First-principles data

With r2SCAN, we obtain for Ta_Si at the C core of the 30° Shockley partial dislocation in SiC (F-43m, cubic) (Burgers vector 1/6⟨112⟩, line along ⟨110⟩, glide plane (111), core structure: glide set, with its core atoms paired along the line, one defect per 12.3 Å of line) a shortest bond length of Ta at the dislocation core in the +1 charge state of 1.98 Å, a Löwdin atomic charge of Ta at the dislocation core (defect charge state +1) of 1.27 e, a core-centre distance of the minimum-energy site, charge +1 of 2.7 Å and an excess Voronoi volume, in the undecorated dislocation core, of the lowest-energy site for defect charge +1 of 4.5 %.